Simulation summary

At the HSE06 level, Ti5O2 [C2/c, No. 15] shows a theoretical VBM–CBM gap of 0.0 eV.
At the r2SCAN level, ordered NbMo0.75W0.25B [Cm, No. 8] shows a theoretical VBM–CBM gap of 0.0 eV.
At the BLYP level, FeNb [Pm-3m, No. 221] shows a theoretical VBM–CBM gap of 0.0 eV.
According to HSE06+D3(BJ), VCu2S4 [P-42m, No. 111] has a theoretical VBM–CBM gap of 0.0 eV.